Computed values

Fe₃O₂F₄ in Pm was studied in r2SCAN+U, where its mean Bader charge on iron atoms equals 1.86 e, its mean Bader charge on oxygen atoms equals -1.20 e and its mean Bader charge on fluorine atoms equals -0.79 e.

Y₃In₃PaSe₈ in R3̄m was studied in r2SCAN+rVV10, where its magnitude of m_s(Pa) with SOC equals 0.87 Bohr magnetons.